1. (10-10) α-quartz SiO2 bearing 7.6 vicinal OH groups per nm², etch step (*O)3Si(OH) + HF(g) + H2O(g) → (*O)2SiF(OH) + *OH + H2O(g) (HF breaking the Si-O back bond, with H2O as the proton's relay), 1.31 nm² cell: rev-vdW-DF2//r²SCAN+rVV10 (remark: r2SCAN+rVV10 missed its lab check on barriers; a higher saddle may lie on the way) activation energy from the adsorbed state 1.96 eV, relative TS energy (separated reactants = 0) 0.61 eV, reverse barrier height measured from the adsorbed product state 0.67 eV